Simulation summary

With r2SCAN, we obtain for MgGa$_{2}$TeSe$_{3}$ (P1) a powder d of 30.7 pm/V, a largest d with pump and harmonic polarised alike of 48.6 pm/V and a Miller ratio of 0.196 pm/V.
Calculations on BaCa2SbP (P4mm) with r2SCAN+rVV10 yield a rms displacement at 298 K (Ba, c) of 0.125 Å, a rms displacement at 298 K (Ba, perpendicular to c) of 0.158 Å, a rms displacement at 298 K (Ca, c) of 0.160 Å, a rms displacement at 298 K (Ca, perpendicular to c) of 0.110 Å, a rms displacement at 298 K (Sb, c) of 0.146 Å and a rms displacement at 298 K (Sb, perpendicular to c) of 0.116 Å.
Calculations on rhombohedral LaOF (for T = 600 K) with r2SCAN yield a frequency below which heat is carried (50%) of 69 cm-1 and a frequency below which heat is carried (90%) of 188 cm-1.
Calculations on KNb$_{3}$O$_{8}$ (Cmcm) with r2SCAN yield a vibrational free energy (50 K) of 67 meV/atom, a vibrational free energy (100 K) of 65 meV/atom, a vibrational free energy (200 K) of 55 meV/atom, a vibrational free energy (298 K) of 37 meV/atom, a vibrational free energy (600 K) of -55 meV/atom and a vibrational free energy (1000 K) of -230 meV/atom.